First-principles data

Calculations on lithium incorporated on the beryllium sublattice (Li_Be) (site 1 of 2) in tetragonal Be3ZnO4 (space group I-42m, tetragonal) (+0.5% (001) epitaxial strain, dopant fraction 1/15) with PBE yield a net magnetic moment of the simulation cell (spin only) of 0.998 Bohr magnetons and a maximum atom-resolved spin moment of 0.142 Bohr magnetons.

With PBE, we obtain for oxygen incorporated on the chlorine sublattice (O_Cl) in cubic Cs2LiInCl6 (space group Fm-3m, cubic) (dopant: O, 16.7%) a net magnetic moment of the simulation cell (spin only) of 1 Bohr magnetons and a maximum atom-resolved spin moment of 0.832 Bohr magnetons.

With r²SCAN+rVV10, we obtain for nitrogen incorporated on the oxygen sublattice (N_O) (site 2 of 10) in monoclinic Ta2NbVO10 (space group Pm, monoclinic) (dopant: N, 5%) a net magnetic moment of the simulation cell (spin only) of 1 Bohr magnetons and a maximum atom-resolved spin moment of 0.545 Bohr magnetons.

With PBE+D3(BJ), we obtain for a neutral phosphorus monovacancy (V_P) in zinc-blende aluminum phosphide (54-atom supercell) (remark: doubtful) a net magnetic moment of the simulation cell (spin only) of 0.934 Bohr magnetons.

With PBE+D3(BJ), we obtain for Br substituting for S (site 3 of 3) in Hf2SnS6 (space group P-3m1) (1 in 24) (remark: doubtful) a net magnetic moment of the simulation cell (spin only) of 0.188 Bohr magnetons and a maximum atom-resolved spin moment of 0.027 Bohr magnetons.

Calculations on a neutral zinc monovacancy (V_Zn) in zinc aluminate spinel (space group Fd-3m, cubic) (28-atom supercell) with LAK yield a net magnetic moment of the simulation cell (spin only) of 2 Bohr magnetons and a maximum atom-resolved spin moment of 0.405 Bohr magnetons.

Calculations on a neutral indium monovacancy (V_In) in rhombohedral InAl3O6 (space group R3, rhombohedral) (40-atom supercell) with RPBE yield a net magnetic moment of the simulation cell (spin only) of 3 Bohr magnetons and a maximum atom-resolved spin moment of 0.423 Bohr magnetons.

Calculations on zinc incorporated on the indium sublattice (Zn_In) in tetragonal Sc3InN4 (space group P4/mmm, tetragonal) (1 out of 4) with r²SCAN+D3(BJ)-ATM (remark: doubtful) yield a net magnetic moment of the simulation cell (spin only) of 0.443 Bohr magnetons and a maximum atom-resolved spin moment of 0.071 Bohr magnetons.

Calculations on rhenium incorporated on the molybdenum sublattice (Re_Mo) (site 2 of 2) in hexagonal Mo3SnS8 (space group P-6m2, hexagonal) (dopant: Re, 16.7%) with vdW-DF (remark: doubtful) yield a net magnetic moment of the simulation cell (spin only) of 0.376 Bohr magnetons and a maximum atom-resolved spin moment of 0.326 Bohr magnetons.

Calculations on a neutral Si vacancy in Mg2SiO4 (space group Fd-3m) (56-atom cell) with PBE yield a net magnetic moment of the simulation cell (spin only) of 4 Bohr magnetons and a maximum atom-resolved spin moment of 0.619 Bohr magnetons.

With PBEsol, we obtain for silicon incorporated on the aluminum sublattice (Si_Al) (site 1 of 2) in monoclinic In5Al2P7 (space group Cm, monoclinic) (1 out of 6) (remark: doubtful) a net magnetic moment of the simulation cell (spin only) of 0.375 Bohr magnetons and a maximum atom-resolved spin moment of 0.050 Bohr magnetons.

Calculations on fluorine incorporated on the oxygen sublattice (F_O) in rutile titanium dioxide (1 out of 16) with HSE06 (remark: doubtful) yield a net magnetic moment of the simulation cell (spin only) of 0.000 Bohr magnetons and a maximum atom-resolved spin moment of 0.000 Bohr magnetons.